HLE17 predicts that a K₂RbH₂F(110) slab [I4/mmm] (11.2 Å slab) has an ionization potential of 4.88 eV.
r2SCAN+SOC gives a D1a Ni₄Mo(101) slab (8.9 Å slab) (remark: doubtful: it includes the strain energy of another functional's geometry) a surface formation energy of 3.00 J/m2.
r2SCAN+SOC gives a TlHg₂WF₆(001) slab [Immm] (9.7 Å slab) a work function Φ of 4.15 eV.
DFT-r2SCAN gives neutral Ne in an interstitial position in In₃Ti₂Hf₃ [P6₃/mcm] (pure-element reservoirs, 32-atom supercell) a defect formation energy of 3.91 eV.
DFT-HSE06 predicts that Mg substituting for In (site 1 of 2) in In₂AcRbBr₆ [R3] (1-in-6 replacement) (remark: doubtful: it includes the strain energy of another functional's geometry) has a substitutional energy of 0.12 eV.
DFT-r2SCAN gives Pt substituting for Co in Ti2IrCo [R-3m] (1 in 8) an average DOS within approximately ±0.4 eV of the Fermi level of 0.636 states/eV per atom, a DOS spin polarization near E_F of 1.22 %, a net spin magnetic moment per cell of 1.631 μ_B and a largest local magnetic moment (spin contribution) of 1.689 μ_B.
DFT-PBEsol predicts that SnLa₄Se₃ [I4/mmm] (remark: without LO-TO splitting) has a highest-frequency Γ mode without LO–TO splitting of 178 cm^-1.
DFT-HSE06 predicts that Cu₈La₄As₅P [C2] (remark: doubtful: it includes the strain energy of another functional's geometry) has a mixing energy relative to La₂Cu₄P₃ and La₂Cu₄As₃ in the I4̄m2 structure of 5.545 meV per atom.